Calculated properties

* AlN, (C_N + C_N) complex, q = +4, point group Cs: PBEsol at r²SCAN's lattice d(C–C) at the defect 1.273 angstrom